Simulation summary

Compound	Symmetry	Case	Functional	Result
trigonal Zr3Co2Cu3	P31m, trigonal	point defect C_i^0, periodic cell with 24 atoms	r2SCAN	density of states within about 0.4 eV of the Fermi level 0.694 states/eV per atom
tetragonal Ru2NiAl2	I4mm, tetragonal	-	LDA	density of states within about 0.4 eV of the Fermi level 1.078 states/eV per atom
monoclinic RuAgO4	C2/c, monoclinic	-	TM	density of states within about 0.4 eV of the Fermi level 0.509 states/eV per atom
tetragonal Co8Ga	I4/mmm, tetragonal	-	LDA	density of states within about 0.4 eV of the Fermi level 1.171 states/eV per atom; spin polarisation near the Fermi level -37.75 %; largest spin moment on one atom 1.416 μB